formula	symmetry	case	functional	remark	result	measured
Ba₂Pd₆SiAs	No. 166	-	HSE	-	c33 122.2 GPa; c44 20.98 GPa; Poisson's ratio (Voigt–Reuss–Hill average) 0.376; longitudinal sound velocity vl (polycrystalline) 3.925 km s⁻¹; polycrystalline transverse sound velocity 1.750 km s⁻¹; θD from the mean sound velocity 211.7 K	-
ZnGa2SnN4	Pm	-	LAK	-	cell volume per atom 13 Å^3/atom	-
Co₃Pt₇	No. 12	-	EAM (force field)	without LO-TO splitting	highest-frequency Γ mode without LO–TO splitting 220 cm-1	-
brookite TiO₂	No. 61	+1.5% strain applied along the [100] axis	GGA-PBEsol	-	theoretical smallest direct gap 2.304 eV	unstrained TiO2 (brookite, Pbca): band gap = 3.2 eV (approximate)